Simulation summary

We ran LAK on r²SCAN geometries on an In atom (bonded to 5 O; 3.29 Å from the defect) at an O vacancy (charge +2; the missing O was bonded to 1 In, 2 Ga and 1 Zn; nearest metals Ga at 2.2 Å, Ga at 2.2 Å, In at 2.3 Å, Zn at 2.7 Å and In at 3.3 Å) in amorphous InGaZnO4 (a-InGaZnO4) (remark: such values missed their lab check, which had only other elements; a learned potential made the glass; the sign means little, as η is near 1) and found that its indium-115 quadrupolar coupling C_Q is 65 MHz. When 1,3-cyclohexadiene adsorbed on hydroxylated α-Al2O3(0001), with 15.3 bridging OH per nm² (coverage 0.73 per nm², intact) is calculated with r²SCAN+rVV10, the smallest interatomic distance between non-bonded adsorbate C and surface H atoms is 2.37 angstrom. When CH2CCHCCH* dissociation to CH2CCH* + CHC* on RuAl(100)-Al is calculated with rev-vdW-DF2, the breaking C–C bond length in the transition state is 2.29 angstrom, the imaginary frequency of the transition state (magnitude, rigid slab) is 253 cm-1, the net Bader charge of the adsorbate at the transition state is -3.30 e and the zero-point energy correction to the forward activation energy is -0.09 eV. We ran RPBE//r²SCAN+rVV10 on the etch step (*O)3SiF + HBr(g) → (*O)2SiBrF + *OH (HBr breaking the Si-O back bond) on α-cristobalite SiO2(101) surface with 4.9 single silanols/nm² (1.63 nm² slab model) (remark: not checked against measurements) and found that its E_ads = E(surface + reactant) − E(surface) − E(reactant) is -0.05 eV, its product energy minus the sum of the isolated reactant energies is 1.42 eV and its net energy change from non-interacting reactants to product at the preferred site among those tested is 0.65 eV. When interstitial oxygen in amorphous indium zinc oxide (In:Zn = 1:1) (mean over sites, Fermi level at the conduction band minimum, against ½O2) is calculated with HSE06 (relaxed in HSE06) (remark: a learned potential made the glass; not checked against measurements, and a related check on crystals missed), the formation energy at charge -1 is 0.62 eV and the formation energy at charge -2 is -0.36 eV. We ran r²SCAN+rVV10//rev-vdW-DF2 on the loss of one H atom from adsorbed CH3CHC(O)CCHC to the Mo(110) surface, leaving CH2CHC(O)CCHC* and H* (remark: the same calculation in rev-vdW-DF2 missed its lab check) and found that its activation barrier relative to the adsorbed reactant is 0.32 eV. When the reaction SiH3Cl(g) → SiH3* + Cl* (dissociative adsorption) at the two atoms of one dimer (bare Si and bare Si) on otherwise H-covered Si(001)-2×1 (2.36 nm² cell) is calculated with HSE06-D3(BJ)//r²SCAN+rVV10 with a ωB97M-V cluster correction (remark: r2SCAN+rVV10 missed its lab check on barriers), the forward reaction barrier from the adsorbed state is 0.31 eV, the TS energy vs. separated reactants is -0.31 eV, the energy barrier of the reverse step is 2.22 eV and the overall activation energy, largest rise from any state to a later one is 0.31 eV. When a polar o-phase (Pca21) Hf0.5Zr0.5O2 (101) film with 8 layers of metal ions and vacuum on both sides (polar axis c, Hf and Zr in alternate planes, in-plane lattice relaxed, with areas as cut, with 1 × (OH⁻ added on the positive face and H⁺ added on the negative face) per 37 Å² cell) is calculated with PBEsol on r²SCAN+rVV10 geometries (remark: not checked against measurements; rough, as the bare film leaves this phase), the formation energy per pair of surface charges from the clean film and H2O (negative when energetically favoured) is 0.052 eV. We ran rev-vdW-DF2 on r²SCAN+rVV10 geometries on one Ne atom in hydrogenated amorphous silicon-carbon alloy (a-SiC:H) with 42 at.% H (model composition Si40C44H60) (bottleneck of one cell, ring atoms: 12 Si and 12 C, center to nearest atom of unperturbed glass: 1.52 Å, shortest contact: 1.95 Å for Ne–H) (remark: not checked against measurements; the glass is a bond-switching model) and found that its permeation energy barrier ΔE_perm (top of the easiest pathway through the glass, with the free gas as zero) is 1.15 eV and its energy barrier for diffusion along the easiest path through the glass (highest point minus lowest-energy site) is 1.08 eV. When He migration by the interstitial mechanism in hcp Co (P63/mmc) (path: the lowest for long-range travel) is calculated with RPBE (remark: a rival form or path lies close; this method missed its lab check), the lowest principal component of the activation elastic dipole tensor, transition state minus the orientation average of the ground state (positive if the crystal expands) is -1.7 eV, the ΔP_2 (ΔP_1 ≤ ΔP_2 ≤ ΔP_3), principal values of the saddle-point elastic dipole minus the orientation-averaged ground-state dipole, positive = expansive is 0.1 eV and the maximum eigenvalue of the elastic dipole difference P_saddle − ⟨P_gs⟩, with ⟨ ⟩ the average over orientations (positive = expansive) is 3.7 eV. We ran r²SCAN+rVV10 on N-for-Se substitution in a freestanding monolayer of GaSe (remark: not checked against measurements) and found that its neutral defect formation energy referenced to N2 gas and solid Se is 2.16 eV. When the loss of one H atom from adsorbed CH3NH2 to the Ru(10-11) surface, leaving CH2NH2* and H* is calculated with rev-vdW-DF2 (remark: this method missed its lab check), the activation barrier relative to the adsorbed reactant is 0.58 eV and the TS energy vs. gas-phase reactant is -0.84 eV. We ran DD-PBE0 on HSE06 geometries on F on O's site next to N on O's site in bixbyite In2O3 (Ia-3) (charge +1, spin 1/2, about C1 symmetry, nucleus: F with 4 In at 2.28 to 2.37 Å, part of the defect, 2.72 Å from the atom with the most spin) and found that its isotropic ¹⁹F hyperfine coupling constant is 38.1 MHz, its ¹⁹F dipolar hyperfine coupling T (A∥ = A_iso + 2T) is 23.9 MHz and its net spin within the atom's Voronoi cell is 0.014 electrons. When the encounter complex in the gas-phase addition reaction of MoO2F2 with CH3OH yielding Mo(OHCH2O)(OH)F2 (singlet spin state) is calculated with ωB97M-V//ωB97X-D3(BJ) (remark: not checked against measurements), the H_rel (298 K, separated reactants as zero) is -60.5 kJ mol⁻¹. We ran HSE06+D3(BJ)//r²SCAN+rVV10 on a 4-atom Mo cluster on monolayer MoTe2 (unreacted with the surface) (remark: the same calculation in r2SCAN+rVV10 missed its lab check; the program warned about an electronic state) and found that its energy of the heaped or upright form less the flat-lying form is -0.41 eV. When substitutional Rh on the Si site in zinc-blende GeSi is calculated with HSE06 (remark: less sure for a partly filled d or f shell), the ε(0/+) − E_v is 0.39 eV, the donor ionization energy (0/+) is 0.71 eV, the acceptor ionization energy (-/0) is 0.79 eV and the E_c − ε(-/0) is 0.30 eV.